In2AlN3 [P-3m1], -2.4% [11-20] uniaxial strain | MACE-MPA-0 (machine-learned potential) | volume per atom 11.4 A^3/atom
hcp Zn [P63/mmc], at 8 GPa | DFT-PBEsol | DOS near EF (about ±0.2 eV) 0.170 states/eV per atom | average Fermi velocity 14.83 10⁵ m/s
ordered Ge0.25Si0.75O2 [C2/m], under biaxial strain of -2.4% in the (001) plane, other dimensions fixed | DFT-PBEsol (remark: without LO-TO splitting) | maximum zone-center phonon frequency (no LO-TO splitting) 954 cm^-1
Ti4ZnSnN2 [P-6m2], +1% biaxial strain in the (0001) plane | DFT (LDA) | volume per atom 13.2 A^3/atom
BiSbS3, sheet | HSE06@PBE | calculated Eg^dir 1.738 eV
SrMgGe [F-43m] | vdW-DF-cx (remark: without LO-TO splitting) | maximum zone-center phonon frequency (no LO-TO splitting) 209 cm^-1
InHgAsS3 [Cc] | DFT-PBE | directionally averaged hole effective mass (harmonic mean) 0.592 m_e
AgAu5AlSn [R3m] | PET-OMat-S (machine-learned potential) (remark: without LO-TO splitting) | maximum zone-center phonon frequency (no LO-TO splitting) 184 cm^-1